Task: estimate the optB88-vdW on rev-vdW-DF2 geometries result for an ordered monolayer of the alkyne C8H6 (R-C≡CH → RCC* + ½ H2, R = phenyl) on bare Co(0001) surface (Γ = 3.81 molecules nm⁻², 2/cell) (remark: not checked against measurements; uncertain by about 0.2 μB).
Answer: m<sub>spin</sub>(coated FM slab) − m<sub>spin</sub>(uncoated FM slab) -1.6 μB per molecule